DFT results

Within rev-vdW-DF2, CO2/Pt(111) is found to have a zero-point energy change on adsorption of 0.01 eV, a net Bader charge on the adsorbate of -0.03 e, a work function change on adsorption (one adsorbate per 1.29 nm²) of -0.07 eV and a highest harmonic wavenumber of the adsorbate of 2325 cm-1.
An O atom (bonded to 3 In and 1 Zn; 3.82 Å from the defect) at an O vacancy holding one H (charge +1; as H on metal; the missing O was bonded to 2 In, 1 Ga and 1 Zn; nearest metals Ga at 2.0 Å, In at 2.3 Å, In at 2.5 Å, Zn at 2.5 Å and In at 3.4 Å) in amorphous multicomponent oxide with In, Ga and Zn cations in a mole ratio of 5:1:3 was studied in r²SCAN (remark: such values missed their lab check; a learned potential made the glass), where its quadrupole coupling C_Q of ¹⁷O equals 3.74 MHz and its field-gradient asymmetry η equals 0.38.
N on O's site in a stack of amorphous Al2O3 between Mo(110) electrodes with 6.2 more O per nm² (1.0 Å from the electrode's outer plane at interface 1, at a site bonded to 1 Al + 3 Mo, 8.9×10¹³ per cm²) was studied in HSE06 (remark: one site in one model; the defect moves or rebonds away from this site; includes a wider rearrangement of the stack; only its sign was checked against measurements), where its shift of the electron barrier (positive if the effective work function rises) equals 0.14 eV.
Within PBE0-D3(BJ)//ωB97X-D3(BJ), the gas-phase dissociative ionization e⁻ + SiF3(OPh) → SiF2(OPh)⁺ + F + 2 e⁻ (remark: not checked against measurements) is found to have a thermochemical threshold energy at 0 K of 14.70 eV.
A surface O atom (bonded to H and Si, and to Hf of the adsorbate; level with the adsorbate-free surface's top heavy atom) beside the adsorbed product of the step Hf-O-H* + Ti(OMe)4 → Hf-O-Ti(OMe)3* + MeOH (earlier: HfCl4 binds at O-H and loses Cl as HCl, then H2O replaces the grafted group's Cl with OH, releasing HCl (three times)) on (101)-oriented α-cristobalite SiO2 with a single-silanol surface concentration of 4.9 × 10¹⁴ cm⁻² (0.61 nm⁻² coverage) was studied in r2SCAN+rVV10 (remark: the product may have lower forms), where its bond length O-H equals 0.97 Å, its bond length O-Si equals 1.67 Å and its bond length O-Hf (to the adsorbate) equals 2.42 Å.
Within DD-RSH-CAM, B incorporated on the Se sublattice (B_Se) in GeAsSe in Pnna is found to have a transition level above valence band (+1/0) of 0.51 eV, a transition level below conduction band (+1/0) of 1.97 eV, a transition level above valence band (0/-1) of 1.36 eV and a transition level below conduction band (0/-1) of 1.13 eV.
A free-standing 5.01 nm thick (100) film of Cu in Fm-3m (28 atomic layers) was studied in RPBE on rescaled r2SCAN geometries (remark: not checked against measurements), where its excess energy over the bulk crystal (0 K) equals 0.036 eV/atom and its excess energy per nominal surface area (0 K) equals 1.21 J/m².
S solute atom at the [001] symmetric tilt Σ5 (310) grain boundary in face-centred cubic Ag (1 solute atom per 1.07 nm²) was studied in PBEsol (remark: only its sign in r2SCAN was checked against measurements), where its Rice-Wang change in the work of separation per solute atom (negative if embrittling) (solute left where the cleavage finds it) equals -0.88 eV.